DFT results

Li2CdSiS2Se2 (Cc), +0.75% biaxial strain in the (001) plane by DFT (r2SCAN) → lattice constant a 11.32 Å, b 7.997 Å, length of lattice vector c 7.903 Å, density 3.494 g/cm3, average nearest-neighbor distance ⟨d_NN⟩ 2.300 Å, shortest Li–X distance (X in the first shell) 2.391 Å
ordered Hf0.5Zr0.5Ag4 (C2/m) by DFT (r2SCAN) → lattice constant a 5.115 Å, b 14.67 Å, length of lattice vector c 5.116 Å, density 10.43 g/cm3, average nearest-neighbor distance ⟨d_NN⟩ 2.894 Å, ∠(a, c) of the conventional cell 110.1 degrees
Pb4SnSTe4 (I4mm) by DFT (r2SCAN) → lattice constant a 4.540 Å, length of lattice vector c 32.34 Å, density 7.423 g/cm3, average nearest-neighbor distance ⟨d_NN⟩ 3.031 Å
RbKGe2H6 (Pm) by hybrid DFT (HSE06) → lattice constant a 4.921 Å, b 5.568 Å, length of lattice vector c 7.163 Å, density 2.485 g/cm3, average nearest-neighbor distance ⟨d_NN⟩ 1.875 Å, ∠(a, c) of the conventional cell 110.1 degrees
nickeline (NiAs) (P6_3/mmc), +1.5% biaxial strain in the (0001) plane by DFT (r2SCAN) → lattice constant a 3.656 Å, length of lattice vector c 4.948 Å, density 7.748 g/cm3, average nearest-neighbor distance ⟨d_NN⟩ 2.446 Å, shortest As–X distance (X in the first shell) 2.446 Å, longest As bond length in the first coordination shell 2.446 Å [expt.: unstrained NiAs (NiAs type, P63/mmc): a = 3.61, c = 5.02 Å; unstrained NiAs (hexagonal, P63/mmc): density = 7.57 g/cm³]
CrRuFeAl (F-43m) by DFT (r2SCAN) → lattice constant a 5.862 Å, density 7.780 g/cm3, average nearest-neighbor distance ⟨d_NN⟩ 2.538 Å
C7H5P (Pc) by HSE06+D3 → lattice constant a 4.023 Å, b 5.774 Å, length of lattice vector c 13.96 Å, density 1.235 g/cm3, average nearest-neighbor distance ⟨d_NN⟩ 1.163 Å, ∠(a, c) of the conventional cell 95.08 degrees
CdCuZn2O4 (P2/m), at 4 GPa by DFT (r2SCAN) → lattice constant a 5.323 Å, b 3.080 Å, length of lattice vector c 5.343 Å, density 7.360 g/cm3, average nearest-neighbor distance ⟨d_NN⟩ 2.044 Å, shortest O–X distance (X in the first shell) 1.947 Å